First-principles data

| crystal | case | theory | remark | energy of removal at the most favourable site found, using surface ligands where any are needed [eV] |
|---|---|---|---|---|
| rearranged model of free-OH-bearing amorphous SiO2 with HF adsorbed at an areal density of 0.7 nm⁻² | removal of one surface atom as H2O(g), surface area of 1.45 nm² per cell | r2SCAN+rVV10 | not checked against measurements; a rebuilt layer, which a real surface needn't reach; an upper bound; one patch of a glass that a learned potential made | 4.98 |
| initially bare cubic TaN(100), after adsorbing 20.8 O per nm² | removal of one surface atom as Ta(g), 0.77 nm² cell | RPBE//r2SCAN+rVV10 | not checked against measurements; a rebuilt layer, which a real surface needn't reach; an upper bound; r2SCAN+rVV10's magnetism here may be an artefact; the slab may be too thin; the starting surface has a lower form | 9.81 |
| initially bare amorphous HfO2 surface at an adsorbed HBr coverage of 5.0 nm⁻² | removal of one surface atom as HfBr4(g), surface area of 1.20 nm² per cell | RPBE//r2SCAN+rVV10 | not checked against measurements; a rebuilt layer, which a real surface needn't reach; an upper bound; one patch of a glass that a learned potential made | 1.27 |
| initially bare NiSi(010) surface (Pnma, shortest axis b) at an adsorbed N coverage of 0.9 nm⁻² | removal of one surface atom as Ni(g), surface area of 1.13 nm² per cell | r2SCAN+rVV10 | not checked against measurements; a rebuilt layer, which a real surface needn't reach; an upper bound; the starting surface has a lower form | 6.21 |
| diamond(100)-(2×1), with one H on each dimer atom, after replacing 11.9 H per nm² by F | removal of one surface atom as CF(g), surface area of 1.01 nm² per cell | rev-vdW-DF2//r2SCAN+rVV10 | not checked against measurements; an upper bound | 8.66 |
| initially bare Ru(0001), after adsorbing 11.9 I per nm² | removal of one surface atom as RuI4(g), 0.76 nm² cell | rev-vdW-DF2//r2SCAN+rVV10 | not checked against measurements; a rebuilt layer, which a real surface needn't reach; an upper bound | 0.72 |
| F-terminated Si(111) (one F per top Si atom) with 10.4 F per nm² additionally adsorbed | removal of one surface atom as SiF4(g), surface area of 1.15 nm² per cell | RPBE//r2SCAN+rVV10 | not checked against measurements; a rebuilt layer, which a real surface needn't reach; an upper bound | -0.55 |
| I/ZrN(100) with 2.4 I atoms nm⁻² adsorbed on the originally clean surface | removal of one surface atom as Zr(g), surface area of 0.84 nm² per cell | rev-vdW-DF2//r2SCAN+rVV10 | not checked against measurements; an upper bound | 9.66 |